DFT results

According to r2SCAN, MgZrAl2 in P4/mmm, no. 123 has a shear elastic modulus of 75 GPa and a modulus of elasticity in tension of 178 GPa.
According to r2SCAN, ordered Mg0.5Cd0.5Ag in Fm-3m, no. 225 has a shear elastic modulus of 25 GPa and a modulus of elasticity in tension of 69 GPa.
According to r2SCAN+rVV10, Pt2GaSb in Pmn21 has a shear elastic modulus of 53 GPa and a modulus of elasticity in tension of 142 GPa.
According to PBEsol, Sr7In3N2 in Cmmm, no. 65 has a shear elastic modulus of 23 GPa and a modulus of elasticity in tension of 58 GPa.
According to r2SCAN, ferrite (Fe) has a shear elastic modulus of 66 GPa and a modulus of elasticity in tension of 177 GPa. In the lab, it shows a shear modulus of 81.6 GPa (293 K) and a Young's modulus of 206 GPa (ferrite).
At the r2SCAN+rVV10 level, BaAg4Te3 in P4/mmm, no. 123 shows a shear elastic modulus of 13 GPa and a modulus of elasticity in tension of 37 GPa.
According to r2SCAN, Pm3Er in P6_3/mmc, no. 194 has a shear elastic modulus of 21 GPa and a modulus of elasticity in tension of 54 GPa.
According to r2SCAN+rVV10, Ba3Ag2S4 in C2/m, no. 12 has a shear elastic modulus of 24 GPa and a modulus of elasticity in tension of 63 GPa.
At the r2SCAN level, MoCr5 in Cmmm, no. 65 shows a shear elastic modulus of 117 GPa and a modulus of elasticity in tension of 268 GPa.
According to r2SCAN, La2Ni3ZnSi4 in P-4m2, no. 115 has a shear elastic modulus of 71 GPa and a modulus of elasticity in tension of 177 GPa.
At the r2SCAN+rVV10 level, Nb6Mo3Ru in P2_1/m, no. 11 shows a shear elastic modulus of 85 GPa and a modulus of elasticity in tension of 227 GPa.
According to r2SCAN, YUB8 in Cmmm has a shear elastic modulus of 169 GPa and a modulus of elasticity in tension of 390 GPa.